Calculated properties

single Cu adatom at an Sn-substituted B-type step of Cu(111), with every second edge atom replaced by Sn by r²SCAN+rVV10 (remark: this method missed its lab check on metal adatoms; the added element's arrangement is assumed; one such structure, met by chance) => adsorption energy from the free atom, once it has entered or rearranged the surface -3.772 eV
single Ir adatom at an Ni-substituted A-type step of Ir(111), with every second edge atom replaced by Ni by DFT (PBEsol) (remark: the same calculation in r2SCAN+rVV10 missed its lab check on metal adatoms; the added element's arrangement is assumed; one such structure, met by chance) => adsorption energy from the free atom, once it has entered or rearranged the surface -8.352 eV